compound  case  functional  remark  spin-up minus spin-down s-electron count in the atomic PAW sphere [electrons]  p contribution to the atom's net spin in its projector augmented-wave (PAW) sphere [electrons]
low-density a-InGaZnO₄ model with ρ = 5.24 g·cm⁻³  O atom (neighbours Zn at 1.90 Å (which has 4 O), In at 2.06 Å (5 O), In at 2.11 Å (4 O); 2.69 Å from the defect) at an O vacancy holding one H (charge 0; as H on metal; the missing O was bonded to 1 In, 1 Ga and 1 Zn; nearest metals Ga at 1.7 Å, Zn at 1.9 Å, Zn at 2.9 Å, In at 3.1 Å and In at 3.6 Å)  r²SCAN  a learned potential made the glass; it may ionize in a larger cell  0.010  0.045